DFT results

1. Li₆ScGaN₄ (I2₁3, No. 199), gap: HSE06, wavelength: 193, period: 100, width: 30, height: 150: an index that was given by hand (remark: with an index that was given by hand) extinction ratio of the wire grid at 193 nm 47.8 dB, transmission of the wire grid at 193 nm 28 %, refractive index n of the film at 193 nm 2.17, extinction coefficient κ of the film at a wavelength of 193 nm 1.15